Calculations on the band of the Si-O stretch of OH bonded to Si (mixed with the bend of OH bonded to Si; motion of the slab's own bonds; one mode per cell) at the reacting site before the step O-Hf(OMe)3* → O-HfH(OMe)2* + H2C=O (earlier: Hf(OMe)4 monomer binds at O-H and loses OMe as MeOH) on α-cristobalite SiO2(101) with 4.9 single silanols per nm² (1.6 nm² cell) with rev-vdW-DF2 (remark: not checked against measurements) yield a surface-normal component of the infrared intensity per cell of 0.0 km/mol.